DFT results

Ba₆Rh₂P (space group C2/m) / r2SCAN+rVV10 / mean Ba Bader volume: 32.5 Å^3 / mean Rh Bader volume: 44.3 Å^3 / mean P Bader volume: 41.2 Å^3
Zn₂In₂Bi (space group P4/mbm) / DFT (r2SCAN) / mean Zn Bader volume: 18.2 Å^3 / mean In Bader volume: 24.7 Å^3 / mean Bi Bader volume: 30.8 Å^3
La₂Zn₅Ge₃ (space group Ibam) / DFT (r2SCAN) / mean La Bader volume: 22.7 Å^3 / mean Zn Bader volume: 16.3 Å^3 / mean Ge Bader volume: 22.5 Å^3
AgIn₃ (space group P4/mmm) / DFT (r2SCAN) / mean Ag Bader volume: 20.6 Å^3 / mean In Bader volume: 24.1 Å^3
C₈H₈F₆N₂O₄S₂ (space group Cc) / r2SCAN+rVV10 / mean C Bader volume: 8.0 Å^3 / mean H Bader volume: 6.0 Å^3 / mean O Bader volume: 17.6 Å^3 / mean N Bader volume: 11.1 Å^3 / mean S Bader volume: 6.6 Å^3 / mean F Bader volume: 15.2 Å^3
PdPt6Al (space group P4/mmm) / DFT (r2SCAN) / mean Pd Bader volume: 13.7 Å^3 / mean Pt Bader volume: 16.8 Å^3 / mean Al Bader volume: 4.8 Å^3
K2CdMnBr6 (space group P21/c) / r2SCAN+U+rVV10 / mean K Bader volume: 21.2 Å^3 / mean Cd Bader volume: 17.0 Å^3 / mean Mn Bader volume: 12.3 Å^3 / mean Br Bader volume: 36.8 Å^3
Ba₃Gd₂O₅Br₂ (space group I4/mmm) / DFT (r2SCAN) / mean Ba Bader volume: 25.8 Å^3 / mean Gd Bader volume: 14.6 Å^3 / mean O Bader volume: 16.3 Å^3 / mean Br Bader volume: 36.6 Å^3
K₂Na₄Be₂O₅ (space group P4₂/mnm) / DFT (r2SCAN) / mean K Bader volume: 19.2 Å^3 / mean Na Bader volume: 8.6 Å^3 / mean Be Bader volume: 1.7 Å^3 / mean O Bader volume: 19.6 Å^3
RbUO₂(NO₃)₃ (space group R3̄c) / DFT (r2SCAN) / mean Rb Bader volume: 26.6 Å^3 / mean U Bader volume: 14.8 Å^3 / mean N Bader volume: 6.1 Å^3 / mean O Bader volume: 16.1 Å^3
TlPb₂YCl₈ (space group P2/m) / r2SCAN+rVV10 / mean Tl Bader volume: 31.3 Å^3 / mean Pb Bader volume: 25.0 Å^3 / mean Y Bader volume: 14.1 Å^3 / mean Cl Bader volume: 34.0 Å^3
Ba3Bi2O8 (space group R-3m) / DFT (r2SCAN) / mean Ba Bader volume: 24.4 Å^3 / mean Bi Bader volume: 16.9 Å^3 / mean O Bader volume: 16.8 Å^3